Computed values

## ScV4C5 (space group R-3m)
r2SCAN results
G-modulus: 202 GPa
elastic modulus (E): 490 GPa

## MgBa2Sb2 (space group Pmmn)
r2SCAN results
total magnetic moment per atom: 0.0 μB per atom